Calculated properties

- Ni$_{3}$GaAs$_{3}$ in Cm: r²SCAN+rVV10 ΔE$_{f}$ -0.26 eV atom⁻¹
- ZrVO$_{3}$ in R$\bar{3}$: r²SCAN+U crystallographic density D$_{x}$ 5.28 g/cc, decomposition energy ΔE$_{d}$ (compound minus competing phases) 65 meV per atom
- Mn$_{3}$As in P4/nmm: r²SCAN+rVV10 crystallographic density D$_{x}$ 6.58 g/cc, cohesive energy (E$_{coh}$) 3.65 eV atom⁻¹, density of states at the Fermi level 0.497 per eV per atom
- TaReC in P4/nmm: r2SCAN rigidity modulus 215 GPa, Young's modulus 536 GPa
- Li$_{10}$Fe$_{6}$V(PO$_{4}$)$_{8}$ in P1: r²SCAN+U ΔE$_{f}$ -2.41 eV atom⁻¹
- Lu$_{3}$Co$_{2}$Si$_{3}$ in Cmcm: r2SCAN cell volume per atom 16.9 A^3/atom
- K2O in P-62m: r2SCAN ΔE$_{f}$ -1.12 eV atom⁻¹; vs experimental value: K2O (anti-fluorite, Fm-3m): formation enthalpy = -86.4 kcal/mol, or -1.25 eV/atom (298 K)
- tulameenite (FePt$_{2}$Cu): r2SCAN site magnetic moment (max.) 3.35 μ_B, saturation magnetic polarisation J$_{s}$ 0.81 T, absolute value of the spin polarization at E$_{F}$ 41 %, magnetic energy difference ΔE = E$_{other}$ − E$_{FM}$ (lowest-energy other order) 18 meV per magnetic atom